DFT results

Compound & System & Functional & Remark & Calculated mean energy of the majority-spin Bi s level in the gap above the valence band edge [eV] & Calculated majority-spin Bi s in-gap band minimum relative to the VBM [eV] & Calculated maximum energy of the majority-spin Bi s-derived gap states above the VBM [eV] & Percent occupancy of the majority-spin Bi s level in the forbidden gap [%] & Bi projection of the majority-spin Bi s-like in-gap band [%] \\
\hline
4H polytype of SiC (P6₃mc) in which bismuth occupies 0.781% of the silicon sites (3.8×10²⁰ dopants per cm³) & periodically repeated neutral dopants, k site coordinated by 4 C, r2SCAN lattice constants of the pristine host, site symmetry 3m, no SOC & TASK on r²SCAN geometries & not checked against measurements; another form is close in energy, and other methods may prefer it & 2.62 & 2.38 & 2.74 & 91 & 31 \\